Computed values

We ran HSE06 hybrid DFT on RaGe2O5 (Cmce) and found that its smallest HSE06 direct gap between the first and second conduction bands near the band edge (up to 5 eV) is 0.54 eV. When Zr4In2N(001) (I41/amd) is calculated with RPBE, the energy of hydrogen adsorption with the revised Perdew–Burke–Ernzerhof (RPBE) functional is -0.056 eV.